Computed values

| Crystal | Case | Functional | Remark | Initial-state contribution to the mean oxygen 1s binding-energy shift from the same atoms in the absence of the defect [eV] |
|---|---|---|---|---|
| InGaZnO4 (amorphous, low density, 4.75 g/cm³) | 9 O atoms (those within 4 Å of the defect) at an O vacancy (charge +2; the missing O was bonded to 1 In, 1 Ga and 1 Zn; nearest metals Zn at 2.3 Å, In at 3.3 Å, Ga at 3.3 Å and In at 3.6 Å) | r²SCAN | not checked against measurements; a learned potential made the glass; without the cell's charged background, about 0.2 eV higher per unit of positive charge | 0.15 |